Calculated properties

Compound  Symmetry  System  Theory  Remark  Result
MgZn5Al4N8  C2  -  PET-OMAD-S+D3(BJ) (machine-learned potential)  -  volume per atom 12 Å³ per atom
MgTa2O6  Pmn21  nitrogen-on-oxygen substitution (site 4 of 4), 1 in 24  WC  doubtful: it includes the strain energy of another functional's geometry  substitution energy E_sub 4.9 eV
MgZn5O6  P3m1  nitrogen-on-oxygen substitution (site 5 of 6), 5.56% N  DFT (PBEsol)  -  length of lattice vector a 3.238 Å; unit-cell edge length c 15.65 Å; mean dopant-site bond length (CN = 4) 1.928 Å; change in average atomic volume -0.114 %
TiSnSe4  P2/m  -  DFT (LDA)  -  volume per atom 23 Å³ per atom
FeRh2Sb  I4/mmm  (100) surface, 4.0 Å film  DFT (PBE)  -  surface energy 1.5 J/m^2
Ta2VN3  P3  neutral tantalum-site vacancy (site 4 of 4), 36-atom cell, from the pure elements  DFT (r2SCAN)  -  formation energy E_f 4.6 eV
Sr2S3  I41md  -  PET-OMat-S+D3(BJ) (machine-learned potential)  -  formation energy per atom -1.8 eV per atom
RbK3Se2Br12  P-4m2  -  PBEsol+D3(BJ)  -  theoretical VBM–CBM gap 1.5 eV